Computed values

r2SCAN meta-GGA predicts that CuGaGeS4 (I-4) (remark: without LO-TO splitting) has an ω_max(Γ) of 394 cm⁻¹.